| Compound | Space group | observed | Method | Remark | Result |
|---|---|---|---|---|---|
| tetragonal Ti₃Mo | P4/nmm | Ti0.75Mo0.25 (alloy, bcc (β), Im-3m): Debye temperature 320 K (calorimetric, low-temperature specific heat) | EAM (force field) | doubtful: the cell is unstable against strain in DFT | second-order elastic constant C44 90.47 GPa; Poisson's ratio (Hill) 0.323; longitudinal wave velocity of the polycrystalline aggregate 6.036 km s⁻¹; v_t (polycrystal) 3.090 km s⁻¹; Debye characteristic temperature from elastic data 400.5 K |
| tetragonal La₄SnSe₂S | I4/mmm | - | PET-OMat-S (machine-learned potential) | - | second-order elastic constant C44 17.79 GPa; highest phonon frequency at q = 0 for the cell used in the calculation 234.2 cm^-1; La₄SnSe₃–La₄SnS₃ mixing energy (I4/mmm endmembers as reference) 0.243 meV per atom; Poisson's ratio (Hill) 0.285; longitudinal wave velocity of the polycrystalline aggregate 4.142 km s⁻¹; v_t (polycrystal) 2.272 km s⁻¹ |
| Sc3CoAu2 | P4/mmm | - | SevenNet-0 (machine-learned potential) | - | second-order elastic constant C44 23.60 GPa; Poisson's ratio (Hill) 0.419; longitudinal wave velocity of the polycrystalline aggregate 3.808 km s⁻¹; v_t (polycrystal) 1.424 km s⁻¹; Debye characteristic temperature from elastic data 183.0 K |
| rhombohedral ordered Sn₀.₃Si₀.₇ | R3m | - | MACE-MPA-0 (machine-learned potential) | - | second-order elastic constant C44 25.10 GPa; Poisson's ratio (Hill) 0.328; empirical Vickers hardness estimate 4.331 GPa; longitudinal wave velocity of the polycrystalline aggregate 5.490 km s⁻¹; v_t (polycrystal) 2.775 km s⁻¹; Debye characteristic temperature from elastic data 318.3 K |